Computed values

DFT (PBEsol) run on Au2CuSn3 (space group Cmcm), Pt substituting for Au, 12.5% Pt finished: D(E) averaged from about 0.4 eV below to about 0.4 eV above E_F = 0.367 states/eV per atom
DFT (LDA) run on ZnNi4U (space group #216), Cu_Ni defect, 1 in every 16 substituted finished: substitutional energy = 0.6 eV
DFT (PBEsol) run on Ti2VO5 (space group C2/c), neutral O interstitial, 32-atom cell (remark: doubtful: it relaxed to a cell whose proportions differ from the given one's by over 8%) finished: total magnetic moment per cell = 8 Bohr magnetons, largest on-site spin moment = 1.466 Bohr magnetons
PET-OMAD-S (machine-learned potential) run on TiHf5C6 (space group #123), neutral V_C defect (site 3 of 4), 48-atom cell, chemical potentials of the pure elements finished: formation energy = 0.9 eV
DFT (r2SCAN) run on In2Na2SiS6 (space group #9), Sb_S defect (site 1 of 6), 1 in every 24 substituted finished: substitutional energy = 2.5 eV
DFT (r2SCAN) run on In2CrTeO8 (space group Cmmm), (010) surface, 6.9 Å film finished: mean NN distance = 1.955 Å, z_max − z_min of the slab's atomic positions = 6.173 Å, minimum interatomic distance = 1.881 Å
hybrid DFT (HSE06) run on ordered Cd0.5Hg0.25Zn0.25Te (space group #111), neutral Cd_Hg defect, periodic cell with 32 atoms finished: mean radial displacement of the defect's first coordination shell (positive outward) = -0.002 Å, largest displacement of a host atom = 0.002 Å
r2SCAN+D3(BJ)-ATM run on L12 Pt3V, Al_Pt defect, 1 in every 24 substituted finished: D(E) averaged from about 0.4 eV below to about 0.4 eV above E_F = 0.793 states/eV per atom, spin polarisation near the Fermi level = 66.78 %, total magnetic moment per cell = 12.64 Bohr magnetons, largest on-site spin moment = 1.877 Bohr magnetons